Simulation summary

formula	space group	functional	wavelength of the reflectance dip [nm]	R at the reflectance dip [%]
InPd2La	P63/mmc	r2SCAN	550	32